First-principles data

According to DFT (r2SCAN), MgPt2In4 in R-3m has a shear modulus of 23.4 GPa, an E-modulus of 63.1 GPa, a Poisson ratio of 0.35, a ρ of 9.07 g/cm³, a bulk modulus of elasticity of 70.7 GPa and a universal anisotropy of 0.58.